Calculated properties

bare Au(111) substrate, ordered monolayer of the thiol C6HF5S (R-SH → RS* + ½ H2, R = pentafluorophenyl), 3.92 molecules per nm², 2 per cell by BEEF-vdW on rev-vdW-DF2 geometries (remark: this kind of calculation missed its lab check; without the metal adatoms that real thiolates bind; such changes were mostly too negative; without the herringbone reconstruction) → change in work function on coating 0.59 eV